Hf₂Ge in I4/mcm | DFT-r2SCAN | electronic density of states near the Fermi level (within about 0.2 eV): 0.367 states/eV per atom
Ta2CTe2 in R-3m, on the lattice of Ta2CSe2 | r²SCAN+D3(BJ) | electronic density of states near the Fermi level (within about 0.2 eV): 0.177 states/eV per atom
MoNiAl₂ in Fm3̄m, (001) biaxial strain, ε = +1% | DFT-r2SCAN | electronic density of states near the Fermi level (within about 0.2 eV): 0.811 states/eV per atom | ⟨vF⟩: 4.076 10⁵ m/s | Drude plasma energy ħω_p averaged over directions: 5.727 eV | basal-plane Drude plasma energy ħω_p: 5.776 eV | free-carrier plasma energy in the c direction: 5.627 eV | mean ρ0 × λ over crystal directions: 7.111 10⁻¹⁶ Ω m²
TaWRu₄ in Cmmm | DFT-PBEsol | electronic density of states near the Fermi level (within about 0.2 eV): 1.105 states/eV per atom | Hill-averaged shear modulus GH: 68.48 GPa | VRH Young's modulus: 189.3 GPa | Poisson's ratio (Voigt–Reuss–Hill average): 0.382 | longitudinal sound velocity vl (polycrystalline): 5.024 km/s | S-wave velocity of the polycrystalline material: 2.192 km/s
ZrCu₂Ga in Fm3̄m | DFT-r2SCAN | electronic density of states near the Fermi level (within about 0.2 eV): 0.278 states/eV per atom | ⟨vF⟩: 7.955 10⁵ m/s
YIrZn in Cmcm | BEEF-vdW | electronic density of states near the Fermi level (within about 0.2 eV): 0.444 states/eV per atom
Mo₃Cu₂Al₃ in P3m1, in the Ta₃Cu₂Al₃ lattice | DFT-HSE06 | electronic density of states near the Fermi level (within about 0.2 eV): 0.443 states/eV per atom
RhCu₂ in Fd3̄m | HSE12s | electronic density of states near the Fermi level (within about 0.2 eV): 0.370 states/eV per atom | spin polarisation of the electronic states near the Fermi level: -41.24 % | maximum atom-resolved spin moment: 1.064 μB
Ba₂RhPd in R3m, uniaxial strain ε = +0.75% along [11̄00] | HISS+SOC | electronic density of states near the Fermi level (within about 0.2 eV): 0.520 states/eV per atom | ⟨vF⟩: 3.510 10⁵ m/s | strain energy per atom: 0.250 meV atom⁻¹ | uniaxial tensile stress (negative in compression): 0.274 GPa
SrCu₃Si₂ in P6/mmm | optB88-vdW | electronic density of states near the Fermi level (within about 0.2 eV): 0.412 states/eV per atom
BaLa in P6̄m2 | DFT-HSE06 | electronic density of states near the Fermi level (within about 0.2 eV): 1.693 states/eV per atom | Hill-averaged shear modulus GH: 5.53 GPa | VRH Young's modulus: 14.79 GPa | c11: 23.56 GPa | c12: 17.68 GPa | c13: 5.51 GPa
LaPd₂Au₄ in I4/mmm | r²SCAN-L | electronic density of states near the Fermi level (within about 0.2 eV): 0.385 states/eV per atom
TiCrC₂ in R3m | WC | electronic density of states near the Fermi level (within about 0.2 eV): 0.083 states/eV per atom
Mn2N in P63/mmc, +3.6% biaxial strain in the (0001) plane | DFT-r2SCAN | electronic density of states near the Fermi level (within about 0.2 eV): 0.778 states/eV per atom | strain energy per atom: 42.13 meV atom⁻¹ | average in-plane stress (tensile positive): 20.77 GPa
Sc2Te in I4/mmm, +3% biaxial strain in the (001) plane | DFT-r2SCAN | electronic density of states near the Fermi level (within about 0.2 eV): 1.037 states/eV per atom | strain energy per atom: 14.93 meV atom⁻¹ | average in-plane stress (tensile positive): 3.203 GPa
TiMoSi2 in Immm | rev-vdW-DF2 | electronic density of states near the Fermi level (within about 0.2 eV): 0.612 states/eV per atom | ⟨vF⟩: 4.797 10⁵ m/s
Sc₃Ir₂Ni in Cmmm | HSE12 | electronic density of states near the Fermi level (within about 0.2 eV): 0.340 states/eV per atom
Sc₂Pd₂CuAu in Amm2, in the Sc₂Pd₂AgAu lattice | WC | electronic density of states near the Fermi level (within about 0.2 eV): 0.608 states/eV per atom
PbRuF6 in R-3 | BEEF-vdW | electronic density of states near the Fermi level (within about 0.2 eV): 0.706 states/eV per atom | spin polarisation of the electronic states near the Fermi level: -100 % | maximum atom-resolved spin moment: 1.542 μB
BaMnRhP₂ in I4̄m2 | DFT (LDA) | electronic density of states near the Fermi level (within about 0.2 eV): 0.495 states/eV per atom
Zr₂Ag₃ in P4/nmm, (100) biaxial strain, ε = -2% | DFT-HSE06 | electronic density of states near the Fermi level (within about 0.2 eV): 0.455 states/eV per atom | strain energy per atom: 3.900 meV atom⁻¹ | average in-plane stress (tensile positive): -1.674 GPa
ε1-tricopper germanide in Pmmn, (010) biaxial strain, ε = +1% | PBEsol+D3(BJ) | electronic density of states near the Fermi level (within about 0.2 eV): 0.280 states/eV per atom
LiNiAl₂ in Fm3̄m, in the LiPtAl₂ lattice | DFT-r2SCAN | electronic density of states near the Fermi level (within about 0.2 eV): 0.260 states/eV per atom | ⟨vF⟩: 9.296 10⁵ m/s | maximum atom-resolved spin moment: 0.000 μB | Drude plasma energy ħω_p averaged over directions: 6.657 eV | mean ρ0 × λ over crystal directions: 10.67 10⁻¹⁶ Ω m²
TaSb₂N₃ in P4/mmm | DFT-r2SCAN | electronic density of states near the Fermi level (within about 0.2 eV): 0.475 states/eV per atom
MgTiZn₆ in P4/mmm | DFT-PBEsol | electronic density of states near the Fermi level (within about 0.2 eV): 0.603 states/eV per atom | Hill-averaged shear modulus GH: 35.30 GPa | VRH Young's modulus: 93.48 GPa | c11: 128.1 GPa | c12: 59.73 GPa | c13: 79.77 GPa
PtCu3 in C2/m | DFT-PBEsol | electronic density of states near the Fermi level (within about 0.2 eV): 0.367 states/eV per atom | ⟨vF⟩: 6.645 10⁵ m/s
BaSrZnGe in Amm2 | DFT-PBEsol | electronic density of states near the Fermi level (within about 0.2 eV): 0.666 states/eV per atom | ⟨vF⟩: 2.207 10⁵ m/s | Hill-averaged shear modulus GH: 16.38 GPa | VRH Young's modulus: 41.31 GPa | Drude plasma energy ħω_p averaged over directions: 1.636 eV | mean ρ0 × λ over crystal directions: 46.17 10⁻¹⁶ Ω m²
HfNi₆Sn in P4/mmm | DFT (LDA) | electronic density of states near the Fermi level (within about 0.2 eV): 0.289 states/eV per atom
Y₃LuCo₄ in Cm | optB88-vdW | electronic density of states near the Fermi level (within about 0.2 eV): 1.043 states/eV per atom
Ta₂TiMo₃ in P4/mmm | LDA+SOC | electronic density of states near the Fermi level (within about 0.2 eV): 1.099 states/eV per atom
V2SiSb3 in P-4m2, on the lattice of Ti2SiSb3 | HISS+SOC | electronic density of states near the Fermi level (within about 0.2 eV): 0.298 states/eV per atom
Hf4AuSiC2 in P-6m2, on the lattice of Ta4AuSiC2 | DFT-PBEsol | electronic density of states near the Fermi level (within about 0.2 eV): 0.413 states/eV per atom